DFT results

[RPBE//r²SCAN+rVV10] otherwise H-terminated Si(001)-(2×1), reaction SiH3* + H* → SiH2* + H2(g) (elimination from an adsorbed fragment; the group's H leaves with the other site's H, and its Si atom bonds to that site) at neighbouring atoms of two dimers in one row (Si-SiH3 and Si-H), cell cross-section 2.36 nm² parallel to the surface (remark: not checked against measurements): energy of reaction to the separated products = 1.06 eV, reaction energy with products still adsorbed = 1.11 eV, energy required to desorb the gaseous product = -0.05 eV
[r²SCAN+rVV10//rev-vdW-DF2] the reaction MoF2* → MoF* + F* on Mo(110) precovered with 3.6 F per nm², 1.12 nm² cell (remark: this method puts whole depositions too far uphill): reaction energy with each species adsorbed separately = 0.26 eV
[rev-vdW-DF2 on r²SCAN+rVV10 geometries] amorphous HfO2, reaction Hf-O + HF → Hf-F + H-O of one molecule with one Hf-O bond, at one 2.25 Å bond picked as typical, with the attacked Hf bonded to 7 O, and the leaving O to 4 Hf at angles of 94°, 102° and 125° to the bond (remark: the same calculation in r2SCAN+rVV10 missed its lab check on reaction energies; a learned potential made the glass; other bonds change too; the search is unsure in glasses with a metal; the molecule splits at another bond first): net reaction energy E_rxn (reference: molecule in vacuum and empty glass matrix, negative values favorable) = 0.10 eV
[r²SCAN+rVV10//rev-vdW-DF2] cyclo[C(C(C)(CH3))CHCHC(CO)CHCH]_ad → cyclo[C(C(C)(CH2))CHCHC(CO)CHCH]_ad + H_ad on the (10-11) surface of Ru (remark: not checked against measurements): reaction energy with each species adsorbed separately = -0.49 eV
[rev-vdW-DF2] reaction Ru(EtCp)* → Ru(cyclo[C(CHCH3)CHCHCHCH])* + H* on Ru/Si-terminated CsCl-type RuSi(110) (remark: this method puts whole depositions too far uphill): reaction energy with each species adsorbed separately = 0.49 eV
[rev-vdW-DF2] (CH3)2NNH2* → CH3N(CH3)NH* + H* on N/Ti-terminated TiN(100) (remark: not checked against measurements): reaction energy with each species adsorbed separately = 0.29 eV
[rev-vdW-DF2] decomposition of adsorbed CCHCH2CCCHC to adsorbed CHCCCH2CHC and adsorbed atomic carbon on the Ir(111) surface (remark: not checked against measurements): reaction energy with each species adsorbed separately = 0.09 eV
[r²SCAN+rVV10//rev-vdW-DF2] the reaction cyclo[C(C)CCHCHCH]* → cyclo[CCCHCHCH]* + C* on Al/Ni-terminated NiAl(110) (remark: not checked against measurements): reaction energy with each species adsorbed separately = 0.07 eV